Calculated properties

According to HISS, interstitial O near the interface of SiO2 on the polar faces of Al0.25Ga0.75N (0.5 Å into the amorphous SiO2 from interface 2, the N face, (000-1), of Al0.25Ga0.75N against SiO2, bonded to 2 Si at charge 0, bonded to 1 Ga + 1 Si at charge -2) (remark: one site in one model; shallow levels aren't counted; the defect moves or rebonds away from this site; its depth differs with its charge) has a preferred charge state in the p-type limit (Fermi level at the Al$_{0.25}$Ga$_{0.75}$N VBM) of 0.00 e and a stable charge q at the Al$_{0.25}$Ga$_{0.75}$N conduction-band edge Fermi level position of -2 e.

At the DFT-HSE06 level, a Ga vacancy with added 3 H near the interface of Si3N4 on the polar faces of Al0.25Ga0.75N (3.2 Å into the Al0.25Ga0.75N from interface 1, the metal face, (0001), of Al0.25Ga0.75N against Si3N4) (remark: one site in one model; shallow levels aren't counted) shows a preferred charge state in the p-type limit (Fermi level at the Al$_{0.25}$Ga$_{0.75}$N VBM) of 1 e and a stable charge q at the Al$_{0.25}$Ga$_{0.75}$N conduction-band edge Fermi level position of 0.00 e.